Calculated properties

At the HSE06 ΔSCF on r2SCAN geometries level, the nearest metal to an H on metal at an O vacancy holding one H (charge +1) in amorphous InGaZnO4 (cooled at 3 K/ps) (remark: not checked against measurements; a learned potential made the glass; without the cell's charged background, about 0.2 eV higher per unit of positive charge; most sites include a lasting rearrangement of the glass) shows a mean Ga 2p core-level binding-energy shift over 9 Ga sites (relative to the Ga mean in the defect-free film) of 0.19 eV, a ΔE_B(Ga 2p) relative to the Ga average in the defect-free film (minimum of 9 Ga sites) of -0.06 eV and a maximum ΔE_B(Ga 2p) over 9 Ga-occupied sites, referenced to the mean for Ga in the defect-free film of 0.46 eV.